HSE06 hybrid DFT gives TaO<sub>2</sub>I (Cm) a calculated E<sub>g</sub> of 1.44 eV. r2SCAN meta-GGA gives YRh<sub>2</sub>Si<sub>2</sub> (I4/mmm) a cell volume per atom of 16.2 A^3/atom.